DFT results

formula & space group & method & real part ε1 of the complex permittivity for 633 nm light & imaginary dielectric function ε2(633 nm) \\
\hline
Hf₂ZnC & R3̄m & r2SCAN meta-GGA & -1.5 & 12 \\
LaY₃B₂₄ & P4/mmm & r2SCAN meta-GGA & 1.2 & 1.1 \\
ScHf₄Zn₅ & P4/mmm & r2SCAN meta-GGA & 4.6 & 26 \\
Ta₂Mn₃Co & R3̄m & r2SCAN meta-GGA & -0.10 & 32 \\